First-principles data

formula & space group & system & functional & remark & result \\
\hline
amorphous In-Ga-Zn-O (In:Ga:Zn = 1:2:1) & - & O atom (neighbours Ga at 1.87 Å (which has 4 O), In at 2.11 Å (5 O), In at 2.22 Å (6 O), In at 2.58 Å (4 O); 2.07 Å from the defect) at an O vacancy (charge 0; the missing O was bonded to 3 In and 1 Ga; nearest metals In at 1.3 Å, Ga at 2.0 Å, In at 2.4 Å, In at 2.5 Å and Zn at 3.1 Å) & r²SCAN ΔSCF & not checked against measurements; a learned potential made the glass & E$_{B}$(O 1s) − ⟨E$_{B}$(O 1s, defect-free film)⟩ 0.24 eV \\
amorphous HfO$_{2}$ surface with an OH density of 6.7 nm⁻² & - & reaction O-H* + HfCp(NMe2)3 → O-Hf(C5H5)(NMe2)2* + HNMe2 (HfCp(NMe2)3 = (cyclopentadienyl)tris(dimethylamido)hafnium), 1.19 nm² of surface per supercell & rev-vdW-DF2//r²SCAN+rVV10 & not checked against measurements; one patch of a glass that a learned potential made & ΔE$_{r}$ for forming the adsorbed products from the non-interacting reactants -2.03 eV; ΔE, separated reactants → separated products -1.40 eV; overall reaction energy, separated reactants to separated products (annealed surface) -1.62 eV; E$_{des}$ of the gaseous product 0.63 eV \\
ZnInGaO$_{4}$ (zinc indium gallium oxide) & R3m, #160 & substitutional Er on the In site, ordered model, charge q = 0, n$_{def}$ = 1×10²⁰ cm⁻³ & PBEsol (partly with r²SCAN force constants) + T-matrix and Boltzmann transport & the same calculation in r2SCAN missed its lab check; the real, disordered material conducts heat much less well & mean inverse phonon lifetime at 0.5 THz from the defect mass difference alone 0.0036 ns⁻¹; mean inverse phonon lifetime at 1 THz from the defect mass difference alone 0.061 ns⁻¹; mean inverse phonon lifetime at 1.5 THz from the defect mass difference alone 0.43 ns⁻¹; mean inverse phonon lifetime at 2 THz from the defect mass difference alone 3.6 ns⁻¹; mean inverse phonon lifetime at 3 THz from the defect mass difference alone 9.6 ns⁻¹; mean inverse phonon lifetime at 4 THz from the defect mass difference alone 16 ns⁻¹ \\
the gas-phase dissociation HfClBr⁺ → HfCl⁺ + Br & - & - & ωB97M-V//ωB97X-D3(BJ) & not checked against measurements; spin-contaminated & dissociation energy at 0 K 3.85 eV \\
the gas-phase dissociative electron attachment e⁻ + CoHCl2 → CoHCl⁻ + Cl & - & - & ωB97M-V//ωB97X-D3(BJ) & not checked against measurements & thermochemical onset at 0 K 0.55 eV \\
SiOC(CF$_{3}$)(CHC(CF$_{3}$)(O))* → hfac* + Si* on the Ru(0001) surface & - & hfac: hexafluoroacetylacetonate & optB88-vdW//rev-vdW-DF2 & not checked against measurements & surface reaction energy ΔE, each adsorbate in its own cell 0.00 eV \\
T-phase (P42/nmc) Hf$_{0.5}$Zr$_{0.5}$O$_{2}$ (101) film with 3 layers of metal ions and vacuum on both sides & - & 3.6 × 3.6 × 5.2 Å cell setting, Hf/Zr ordered in alternate layers, 4 O removed per 45 Å² of each surface and 2 F added per atom removed & r²SCAN+rVV10 & not checked against measurements; the film left that phase as it relaxed, and what it became depends on the search; the phase may yet survive in DFT & mean bond distance from O to its 3 nearest-neighbor cations at the surface where the vacuum level is higher 2.09 Å; mean QTAIM charge of O coordinated by 3 cations at the surface with the higher vacuum level -1.29 e; mean bond distance from O to its 4 nearest-neighbor cations at the surface where the vacuum level is higher 2.22 Å; mean QTAIM charge of O coordinated by 4 cations at the surface with the higher vacuum level -1.33 e \\
amorphous In-Ga-Zn oxide (In:Ga:Zn = 4:2:3) & - & O atom (neighbours Zn at 2.02 Å (which has 4 O), In at 2.04 Å (5 O), Zn at 2.11 Å (5 O), In at 2.12 Å (6 O)), defect-free, quenched sample 1 & HSE06 ΔSCF on r²SCAN geometries & not checked against measurements; a learned potential made the glass & E$_{B}$(O 1s) − ⟨E$_{B}$(O 1s, defect-free film)⟩ -0.69 eV \\
free pair of neutral argon and mercury atoms & - & ΔE = E$_{pair}$ − ΣE_atom, lowest electronic state identified & scalar-relativistic CCSD(T) & not checked against measurements & interaction energy ΔE$_{int}$ at 2.8 Å 0.367 eV; interaction energy ΔE$_{int}$ at 3 Å 0.178 eV; interaction energy ΔE$_{int}$ at 3.25 Å 0.059 eV; interaction energy ΔE$_{int}$ at 3.5 Å 0.008 eV \\
Cu & Fm-3m & interstitial B, under 1 bar each of B2H6 and H2, if no compound forms & DFT (r2SCAN) & this method missed its lab check on heats of solution & log10 of the boron solubility (atoms per host atom) at 100 °C -16.8; log10 of the boron solubility (atoms per host atom) at 400 °C -7.0; log10 of the boron solubility (atoms per host atom) at 800 °C -2.4 \\
Al$_{0.67}$Sc$_{0.33}$N (wurtzite), Y content 16.7% of cation sites & - & (0001) film, ε$_{xx}$ = ε$_{yy}$ = +2%, single SQS cell (Al$_{24}$Sc$_{16}$Y$_{8}$N$_{48}$) & DFT (r2SCAN) & not checked against measurements & lattice parameter a 3.472 Å; unit-cell edge c 4.883 Å \\
*Ti(NH)Br$_{2}$ → *Ti(NH)Br + *Br on the N/Ti-terminated TiN(100) facet & - & - & optB88-vdW//rev-vdW-DF2 & the same calculation in rev-vdW-DF2 missed its lab check & activation barrier relative to the adsorbed reactant 1.00 eV \\